According to LAK ΔSCF on r2SCAN geometries, an O atom (of a hydroxyl; neighbours Ga at 1.88 Å (which has 4 O), In at 2.14 Å (6 O); H at 0.973 Å; 0.97 Å from the defect) at interstitial H (charge +1; as a hydroxyl; nearest metals Ga at 2.4 Å, Ga at 2.6 Å, In at 2.7 Å, Ga at 2.9 Å and Ga at 3.6 Å) in amorphous indium gallium oxide with an atomic In:Ga ratio of 1:5 (remark: a learned potential made the glass; without the cell's charged background, about 0.2 eV higher per unit of positive charge) has an oxygen 1s core-level binding energy minus its mean value in the film without defects of 1.73 eV. According to r2SCAN ΔSCF, an In atom (neighbours O at 2.08, 2.13, 2.13 and 2.13 Å; H at 1.83 Å; nearest metal In at 3.07 Å; 1.83 Å from the defect) at an O vacancy holding one H (charge +1; as H on metal; the missing O was bonded to 3 In; nearest metals In at 2.0 Å, In at 2.3 Å, In at 2.4 Å, In at 3.1 Å and In at 3.6 Å) in a-In–Ga–Zn–O with cation ratio In:Ga:Zn = 10:1:1 (remark: not checked against measurements; a learned potential made the glass; without the cell's charged background, about 0.2 eV higher per unit of positive charge) has an indium 3d core-level binding energy minus its mean value in the film without defects of 0.14 eV. At the scalar-relativistic LDA level, an isolated pair of neutral Sr and Pd atoms (lowest electronic state found, relative to the separate atoms) (remark: not checked against measurements) shows an interaction energy at a separation of 0.7 Å of 858.9 eV, an interaction energy at a separation of 0.8 Å of 520.0 eV, an interaction energy at a separation of 0.9 Å of 311.7 eV, an interaction energy at a separation of 1 Å of 188.4 eV, an interaction energy at a separation of 1.1 Å of 115.6 eV and an interaction energy at a separation of 1.2 Å of 71.51 eV. At the r2SCAN+rVV10 level, the reaction MoOCl4 → MoOCl3* + Cl* (dissociative adsorption) on clean Ir(111) (1.02 nm² cell) (remark: not checked against measurements) shows an energy of reaction, from isolated reactants to product of -3.83 eV. At the HSE06+rVV10 on r2SCAN+rVV10 geometries level, Mo adatom on free-standing single-layer hexagonal BN with a four-atom vacancy (one N plus its three nearest neighbours) and 6 O-substituted rim atoms (where it lands, in a periodic sheet of 68 atoms) shows a HOMO level, with the atom-side vacuum level as zero of -3.64 eV and a LUMO energy referenced to vacuum at the atom-bearing face of -1.57 eV. According to PBE0-D3(BJ)//ωB97X-D3(BJ), the gas-phase dissociation InH(NEtMe) → In(NEtMe) + H (remark: not checked against measurements) has a bond strength (BDE, 0 K) of 1.05 eV. According to r²SCAN, an O atom (bonded to 1 In and 2 Zn; 3.03 Å from the defect) at an O vacancy holding one H (charge +1; as H on metal; the missing O was bonded to 2 In and 1 Zn; nearest metals In at 2.1 Å, Zn at 2.5 Å, In at 2.6 Å, Zn at 2.9 Å and Zn at 3.7 Å) in amorphous InGaZnO4 of low density (4.75 g/cm³) (remark: not checked against measurements; a learned potential made the glass; without the cell's charged background, about 0.2 eV higher per unit of positive charge; with the core hole its sign may differ) has an initial-state O 1s core-level shift (CLS) from the mean O binding energy in the defect-free film of -0.11 eV and an O 1s BE shift (initial state only, same atom, defective minus pristine) of 0.33 eV. At the r2SCAN with HSE06 band edges level, molybdenum on the yttrium site in cubic Y2O3 (Ia-3) (on the 8a site with 6 O neighbours at a mean 2.28 Å, with the pure elements as reservoirs) (remark: not checked against measurements) shows a defect formation energy E^f for a mid-gap Fermi level of 5.30 eV and a favoured charge state with the Fermi energy at the middle of the band gap of 1 e.